Task: estimate the r2SCAN+rVV10 result for the band of the O-H stretch of weakly hydrogen-bonded OH bonded to Hf and Si (mixed with the O-H stretch of hydrogen-bonded OH bonded to Si; one mode per cell) at the reacting site after the step O-HfCl3* + glycol → O-HfCl2(OCH2CH2OH)* + HCl (earlier: HfCl4 binds at O-H and loses Cl as HCl) on α-cristobalite SiO2(101) with a single-silanol density of 4.9 nm⁻² (1.6 nm² cell) (remark: such values missed their lab check in r2SCAN+rVV10; the product may have lower forms).
Answer: harmonic frequency 3667 cm^-1 and harmonic vibrational frequency upon H-to-D isotopic substitution 2669 cm^-1